Computed values

HSE12s gives a (11-20)-oriented surface of YIr₂O₆ (space group P-31m) (d_slab = 5.2 Å) (remark: not the ground state) a theoretical band gap of 0.76 eV.
HISS predicts that a (100)-oriented surface of CrB-type ZrSi (d_slab = 11.2 Å) has a theoretical band gap of 0.00 eV. Experimentally, bulk ZrSi (B27, Pnma) has a band gap of 0 eV (metallic, no gap).
optB86b-vdW predicts that ordered Ta₀.₅Nb₀.₅Te₄ (space group P422) has a theoretical band gap of 0.00 eV.
HSE06 predicts that a (10-11)-oriented surface of Cu₇In₆ (space group R-3m) (d_slab = 8.9 Å) has a theoretical band gap of 0.00 eV.
HISS gives a 2D form of Li₂HfCl₆ (space group R-3) (thickness of 2 layers) a theoretical band gap of 6.41 eV.
HSE06 predicts that InBi₃Te₄ (space group I4/mmm) has a theoretical band gap of 0.00 eV.
evGW0@r2SCAN gives rhombohedral InSe a theoretical band gap of 1.45 eV. Experiment gives InSe (R3m) a band gap of 1.26 eV (γ, single crystal, 300 K, direct).
GW (G₀W₀@r2SCAN) predicts that a 2D form of ordered InTe₀.₅Se₀.₅ (space group P-3m1) (1L) has a theoretical band gap of 2.59 eV.
HSE06 predicts that a (010)-oriented surface of ZnTiO₃ (space group P-1) (d_slab = 9.7 Å) has a theoretical band gap of 5.12 eV. Experimentally, bulk ZnTiO3 (R-3) has a band gap of 3.1 eV.
HSE06 gives a (001)-oriented surface of Y₄PdNi (space group C2/c) (d_slab = 10.2 Å) a theoretical band gap of 0.00 eV.
HISS predicts that a (110)-oriented surface of chalcopyrite CdSiSb₂ (d_slab = 9.0 Å) has a theoretical band gap of 0.93 eV.
HSE06 predicts that a 2D form of CoTeI (space group Pmmn) (thickness of 2 layers) has a theoretical band gap of 0.00 eV.
LDA predicts that Sc₂Se (space group P6₃/mmc) has a theoretical band gap of 0.00 eV.
r2SCAN predicts that LaAgS2O8 (space group P-3m1) has a theoretical band gap of 3.96 eV.
LDA gives ordered Bi₂Se₁.₅Te₁.₅ (space group Cm) (remark: doubtful: the gap is so narrow that the bands may be crossed or inverted) a theoretical band gap of 0.13 eV.
HSE06 predicts that a (100)-oriented surface of CaPd₂Zn₂ (space group I4/mmm) (d_slab = 6.1 Å) has a theoretical band gap of 0.00 eV.